Crystal	Symmetry	Case	Method	Remark	Result
ZnRe2N4	Imm2	-	DFT-r2SCAN	-	E_f -0.08 eV/atom
Li3SiTe3	P-31m	-	DD-r2SCANH with spin-orbit coupling	-	lowest direct band-to-band transition energy minus band gap in DD-r2SCANH 0.04 eV
Ta10Ni2Rh3	Pnnm	(301) surface, no spin	DFT-r2SCAN	-	E_surf 2.75 J m-2
nickel dichromate (NiCr2O7)	Pa-3	-	r2SCAN+U	-	density 2.96 g cm⁻³; energy relative to the most stable decomposition products 31 meV atom⁻¹
ZrCuGe	Pnma	-	DFT-r2SCAN	-	bulk elastic modulus 145 GPa
RbLa5O5Te3	P4/nmm	-	DFT-r2SCAN	-	E_f -3.04 eV/atom
MgZn3BeSe5	P3m1	-	DFT-r2SCAN	-	E_f -0.92 eV/atom
NdSm2Ta3O12	C2/c	U: 5, valence: 3, element: Sm	r2SCAN+U, with Sm³⁺ and U = 5 eV	with that U on Sm alone	position of the highest occupied 4f level (r2SCAN+U) -2.7 eV; r2SCAN+U energy of the lowest unoccupied 4f state 3.3 eV